{"formula": "gaseous Hf(NiPr2)(OMe)3", "case": "name: (diisopropylamido)trimethoxohafnium", "xc": "binary-encounter-Bethe (BEB) theory on G0W0 levels//ωB97X-D3(BJ)", "remark": "not checked against measurements", "total electron-impact ionization cross section at 50 eV [Å²]": 37.6, "total electron-impact ionization cross section at 70 eV [Å²]": 40.1, "total electron-impact ionization cross section at 100 eV [Å²]": 39.3, "total electron-impact ionization cross section at 200 eV [Å²]": 31.5, "total electron-impact ionization cross section at 500 eV [Å²]": 18.6, "total electron-impact ionization cross section at 1000 eV [Å²]": 11.3}